Simulation summary

gas-phase conversion of TaH2(CH3O)3 to TaH3(CH3O)2 via protonolysis by H2 with release of CH3OH by PBE0-D3(BJ)//ωB97X-D3(BJ) (remark: the same calculation in ωB97M-V missed its lab check on activation energies; the saddle lies below the separated products) -> ΔH‡(298 K) relative to separated reactants on the singlet surface 102.0 kJ/mol
the gas-phase protolysis BF2CH3 + HF → BF3 + CH4 by r2SCAN-D4//ωB97X-D3(BJ) (remark: the same calculation in ωB97M-V missed its lab check on activation energies) -> ΔH‡(298 K) relative to separated reactants on the singlet surface 82.4 kJ/mol
the gas-phase abstraction Mo((CH3)3CN)2(N(CH3)2)2 + CH3 → Mo((CH3)3CN)2(CH3NCH2)(N(CH3)2) + CH4 by PW6B95-D3(BJ)//ωB97X-D3(BJ) (remark: the same calculation in ωB97M-V missed its lab check on activation energies) -> Δ‡H at 298 K (doublet PES, referenced to separated reactants) 17.6 kJ/mol
the gas-phase oxidative addition RhCl3 + CH4 → RhH(CH3)Cl3 by PBE0-D3(BJ)//ωB97X-D3(BJ) (remark: the same calculation in ωB97M-V missed its lab check on activation energies; a ground state's spin is unsure; a lower saddle may exist) -> TS enthalpy relative to isolated reactants (triplet surface, T = 298 K) 87.9 kJ/mol
gas-phase conversion of BCl3 to BCl2SCH3 via protonolysis by CH3SH with release of HCl by r2SCAN-D4//ωB97X-D3(BJ) (remark: the same calculation in ωB97M-V missed its lab check on activation energies) -> ΔH‡(298 K) relative to separated reactants on the singlet surface 43.0 kJ/mol
the gas-phase silylation Nb(N(CH3)2)5 + Si2H6 → Nb(N(CH3)2)4(SiH3) + SiH3N(CH3)2 by r2SCAN-D4//ωB97X-D3(BJ) (remark: not checked against measurements) -> ΔH‡(298 K) relative to separated reactants on the singlet surface 108.8 kJ/mol
the gas-phase ligand exchange Pt(CH3)2(cod) + SiH3N(CH3)2 → Pt(N(CH3)2)(CH3)(cod) + SiH3CH3, cod: 1,5-cyclooctadiene by PW6B95-D3(BJ)//ωB97X-D3(BJ) (remark: not checked against measurements) -> ΔH‡(298 K) relative to separated reactants on the singlet surface 144.0 kJ/mol
gas-phase protolysis Pt(acac)2 + HN(CH3)2 → Pt(N(CH3)2)(acac) + Hacac, Hacac: acetylacetone (enol), acac: acetylacetonate by ωB97M-V//ωB97X-D3(BJ) (remark: this method missed its lab check on activation energies; the saddle lies below the separated products) -> ΔH‡(298 K) relative to separated reactants on the singlet surface 85.6 kJ/mol